| Compound | Symmetry | Case | Theory | Remark | Result | experimental value |
|---|---|---|---|---|---|---|
| AuBe5-type ZrNi5 | - | Ti dopant on a Zr site (Ti_Zr), 1 in 4 | DFT-PBE | - | lattice constant a 6.673 Å; mean distance from the doped site to its 16 nearest neighbours 2.763 Å; change in volume per atom -1.473 % | - |
| CdCuAl4O8 (cadmium copper aluminum oxide) | F-43m, #216 | - | DFT-PBEsol | - | density 4.843 g/cm³; mean distance to the nearest neighbour 1.943 Å; lattice constant a 8.266 Å; mean distance from Cu to its 4 nearest neighbours 2.002 Å; mean distance from Cd to its 4 nearest neighbours 2.069 Å | - |
| ferroelectric lithium niobate | R3c, #161 | - | DFT-PBEsol | - | density 4.673 g/cm³; mean distance to the nearest neighbour 1.917 Å; lattice constant a 5.133 Å; lattice constant c 13.81 Å; mean distance from Nb to its 6 nearest neighbours 1.997 Å | density 4.644 g/cm³ (trigonal, 293 K), a = 5.147, c = 13.856 Å (trigonal, distorted ilmenite type, single crystal) |
| GaB2AsSb2 | P3m1 | - | DFT-PBE | - | density of states within about 0.4 eV of the Fermi level 0.167 states/eV per atom | - |
| PbGeS3 | P21/c, #14 | nanosheet, 2 layers | DFT (LDA) | - | ionization energy 5.88 eV | - |
| SrIrP (strontium iridium phosphide) | P213, #198 | - | DFT-PBEsol | - | density of states within about 0.4 eV of the Fermi level 0.247 states/eV per atom | - |
| Al5GaNP2As3 | Cm, #8 | Sn dopant on a P site (Sn_P) (site 2 of 2), 1 in 6 | DFT-r2SCAN | - | calculated gap between filled and empty levels 0.000 eV | - |
| Si7C | P-43m, #215 | neutral C antisite on the Si site (C_Si) (next to 1 C), 32-atom cell | GFN1-xTB (tight binding) | - | density of states within about 0.4 eV of the Fermi level 0.235 states/eV per atom | - |
| rock-salt titanium nitride | - | Bi dopant on a Ti site (Bi_Ti), 1 in 16 | DFT-PBE | - | lattice constant a 4.318 Å; mean distance from the doped site to its 6 nearest neighbours 2.291 Å; change in volume per atom 5.053 % | - |
| Cd6S4TeSe | C222, #21 | - | RPBE | doubtful: it includes the strain energy of another functional's geometry | formation energy -0.60 eV per atom | - |
| PdPtSe2S2 | P-1, #2 | - | HSE06@PBE | - | calculated band gap 1.02 eV | - |
| brucite (MgH2O2) | - | nanosheet, 1 layer | PBE+rVV10L | doubtful: it includes the strain energy of another functional's geometry | formation energy -1.75 eV per atom | - |